DFT results

r2SCAN+rVV10 predicts that the tetragonal CuGaS2(110)/cubic GeTe(110) interface has a work of separation of 0.400 J/m², a shortest distance across of 2.50 Å and an interface dipole of 0.521 eV.

r2SCAN+rVV10 predicts that the tetragonal TiH2(101)/cubic TaN(100) interface has a work of separation of 1.88 J/m², a shortest distance across of 1.96 Å and a contact potential of 1.17 eV.

r2SCAN+rVV10 predicts that the cubic Xe(110)/orthorhombic KCuO2(110) interface has a work of separation of 0.144 J/m², a shortest distance across of 3.62 Å and an interface dipole of 0.207 eV.

r2SCAN+rVV10 gives the monoclinic XeF3(010)/TiO2(110) [P42/mnm] interface a work of separation of 0.747 J/m², a shortest distance across of 1.88 Å and an interface dipole of 0.311 eV.

r2SCAN+rVV10 predicts that the orthorhombic AlInN2(100) [wurtzite (11-20)]/hexagonal InN(10-10) interface has a work of separation of 1.78 J/m², a shortest distance across of 1.91 Å and an interface dipole of 0.0571 eV.

r2SCAN+rVV10 predicts that the hexagonal InN(0001)A/rhombohedral KPrS2(0001) interface has a work of separation of 0.999 J/m², a shortest distance across of 2.63 Å and an interface dipole of 2.34 eV.

r2SCAN+rVV10 gives R-3m KYS2(0001) on Fd-3m Ge(100), fit 2 a work of separation of 0.389 J/m², a shortest distance across of 3.41 Å and an interface dipole of -3.05 eV.

r2SCAN+rVV10 predicts that the face-centered cubic Al(100)/hexagonal WN(10-12) interface, coincidence cell 2 has a work of separation of 3.83 J/m², a shortest distance across of 2.68 Å and a contact potential of -0.0414 eV.

r2SCAN+rVV10 predicts that the tetragonal WSi2(110)/cubic ThO2(111) interface (remark: this method failed a lab check: work of separation) has a work of separation of 1.14 J/m².

r2SCAN+rVV10 gives the rhombohedral Ti5Al2C3(0001)/hexagonal Ta2GaC(0001) interface a work of separation of 5.28 J/m², a shortest distance across of 3.00 Å and a contact potential of -0.301 eV.

r2SCAN+rVV10 predicts that the cubic GeTe(111)/B3 AlSb(111)A interface, coincidence cell 4 has a work of separation of 0.901 J/m², a shortest distance across of 2.64 Å and an interface dipole of 0.629 eV.

r2SCAN+rVV10 predicts that the cubic SnTe(100)/low-BaSi2O5(100) interface, coincidence cell 2 has a work of separation of 0.359 J/m², a shortest distance across of 2.23 Å and an interface dipole of 2.25 eV.

r2SCAN+rVV10 predicts that C2/m CoGe(110) on P21/m ZrS3(001) (remark: this method failed a lab check: work of separation) has a work of separation of 1.56 J/m².

r2SCAN+rVV10 predicts that the tetragonal BaAu2O4(100)/hexagonal GaN(10-10) interface has a work of separation of 1.99 J/m², a shortest distance across of 1.48 Å and an interface dipole of 0.199 eV.

r2SCAN+rVV10 predicts that the cubic CuI(110)/cubic BaSnO3(100) interface, coincidence cell 3 has a work of separation of 0.589 J/m², a shortest distance across of 2.00 Å and an interface dipole of 0.977 eV.

r2SCAN+rVV10 predicts that the rhombohedral Al2O3(01-12)/rhombohedral AlF3(01-12) interface has a work of separation of 1.54 J/m², a shortest distance across of 1.72 Å and an interface dipole of -3.13 eV.

r2SCAN+rVV10 predicts that Pm-3m BaZrO3(100) on Fm-3m BaF2(110), fit 2 has a work of separation of 1.40 J/m², a shortest distance across of 2.11 Å and an interface dipole of 0.499 eV.

r2SCAN+rVV10 gives TiN(001) deposited on Ti-ended Ti3AlC2(0001) a work of separation of 2.83 J/m², a work of adhesion (at most twice the metal's surface energy) of 2.83 J/m², a contact angle of 53.9 degrees and a spacing of 2.15 Å.

r2SCAN+rVV10 predicts that the trigonal La2O3(0001)/cubic BAs(110) interface, coincidence cell 3 has a work of separation of 1.17 J/m², a shortest distance across of 1.43 Å and an interface dipole of -1.59 eV.

r2SCAN+rVV10 predicts that the rhombohedral NaInSe2(01-12)/rhombohedral Al2O3(0001) interface has a work of separation of 0.867 J/m², a shortest distance across of 2.25 Å and an interface dipole of 0.193 eV.

r2SCAN+rVV10 gives the cubic Na2Se(110)/distorted antiperovskite Ca3AsN(100) interface a work of separation of 0.788 J/m², a shortest distance across of 2.45 Å and an interface dipole of -0.226 eV.

r2SCAN+rVV10 predicts that the B1 ThSe(100)/cubic TiN(100) interface has a work of separation of 1.35 J/m², a shortest distance across of 2.55 Å and a contact potential of -0.143 eV.

r2SCAN+rVV10 predicts that the cubic YH2(111)/TiSi2(021) [Cmcm] interface, coincidence cell 3 has a work of separation of 1.86 J/m², a shortest distance across of 1.85 Å and a contact potential of -1.95 eV.

r2SCAN+rVV10 gives the hexagonal Mg(0001)/orthorhombic ScGe2(010) interface, coincidence cell 3 a work of separation of 2.25 J/m², a shortest distance across of 2.74 Å and a contact potential of -1.32 eV.